compound  space group  theory  result  observed
orthorhombic Ag2InSbSe4  Cccm, no. 66  r2SCAN meta-GGA  density 6.890 g/cm^3; mean distance to the closest neighbouring atom 2.805 Å; cell parameter a 8.020 Å; b-axis length 11.44 Å; cell length c 8.071 Å  -
monoclinic O7PdY4  C2/m, no. 12  DFT (PBEsol)  density 6.115 g/cm^3; mean distance to the closest neighbouring atom 2.127 Å; cell parameter a 12.44 Å; b-axis length 3.889 Å; cell length c 8.922 Å; conventional unit-cell parameter β 133.7 °  -
AuSnSb  F-43m  r2SCAN meta-GGA  density 9.278 g/cm^3; mean distance to the closest neighbouring atom 2.941 Å; cell parameter a 6.791 Å; shortest Au nearest-neighbor distance 2.941 Å  -
CoCu3  P4/nmm  DFT (PBEsol)  density 9.325 g/cm^3; mean distance to the closest neighbouring atom 2.470 Å; cell parameter a 2.505 Å; cell length c 14.16 Å; mean Cu-site bond distance (CN = 12) 2.519 Å  -
orthorhombic CdSb2Sn  Pmn2_1, no. 31  r2SCAN meta-GGA  density 5.594 g/cm^3; mean distance to the closest neighbouring atom 2.800 Å  -
tetragonal CHf2N  P4/mmm, no. 123  r2SCAN meta-GGA  density 13.31 g/cm^3; mean distance to the closest neighbouring atom 2.280 Å  -
orthorhombic GeLi2Se3  Imm2, no. 44  r2SCAN meta-GGA  density 3.806 g/cm^3; mean distance to the closest neighbouring atom 2.396 Å; cell parameter a 3.914 Å; b-axis length 12.09 Å; cell length c 5.965 Å; mean Li-site bond distance (CN = 4) 2.532 Å  -
orthorhombic Al4Co  Cmmm, no. 65  DFT (PBEsol)  density 3.787 g/cm^3; mean distance to the closest neighbouring atom 2.465 Å; cell parameter a 4.369 Å; b-axis length 11.12 Å; cell length c 3.011 Å; mean Al-site bond distance (CN = 8) 2.669 Å  -
tetragonal phosphorus  P4_2/mnm, no. 136  r2SCAN+D3(BJ)  density 2.811 g/cm^3; mean distance to the closest neighbouring atom 2.048 Å; cell parameter a 3.513 Å; P-site bond distance averaged over the first neighbor shell 2.048 Å  P (white, I-43m): density = 1.823 g/cm³ (given as relative density)
tetragonal AuNi6Pt  P4/mmm, no. 123  DFT (PBEsol)  density 13.03 g/cm^3; mean distance to the closest neighbouring atom 2.538 Å; cell parameter a 3.620 Å; cell length c 7.233 Å; mean Pt-site bond distance (CN = 12) 2.541 Å  -
tetragonal CuRh  I4_1/amd, no. 141  r2SCAN meta-GGA  density 10.81 g/cm^3; mean distance to the closest neighbouring atom 2.623 Å; cell parameter a 3.709 Å; cell length c 7.437 Å; mean Cu-site bond distance (CN = 12) 2.625 Å  -
orthorhombic Mn4TaTi3  Fmmm, no. 69  r2SCAN meta-GGA  density 8.502 g/cm^3; mean distance to the closest neighbouring atom 2.577 Å; cell parameter a 5.968 Å; b-axis length 8.451 Å; cell length c 16.86 Å  -
tetragonal Sn3U  P4/mmm, no. 123  DFT (PBEsol)  density 10.45 g/cm^3; mean distance to the closest neighbouring atom 3.218 Å; cell parameter a 4.559 Å; cell length c 4.541 Å; mean Sn-site bond distance (CN = 12) 3.220 Å  Sn3U (L12, Pm-3m): density = 9.95 g/cm³
monoclinic AuBr2ClNa2Rb2  P2/m, no. 10  HSE06 hybrid DFT  density 3.608 g/cm^3; mean distance to the closest neighbouring atom 3.205 Å; cell parameter a 8.091 Å; b-axis length 4.564 Å; cell length c 8.105 Å; conventional unit-cell parameter β 110.5 °  -
orthorhombic Cu2Pt6Zn  Fmmm, no. 69  r2SCAN meta-GGA  density 17.69 g/cm^3; mean distance to the closest neighbouring atom 2.633 Å; cell parameter a 3.895 Å; b-axis length 11.25 Å; cell length c 11.67 Å; mean Pt-site bond distance (CN = 12) 2.740 Å  -
tetragonal AgPt5Se  P4/mmm, no. 123  r2SCAN meta-GGA  density 16.69 g/cm^3; mean distance to the closest neighbouring atom 2.652 Å; cell parameter a 3.928 Å; cell length c 7.493 Å; Pt-site bond distance averaged over the first neighbor shell 2.821 Å  -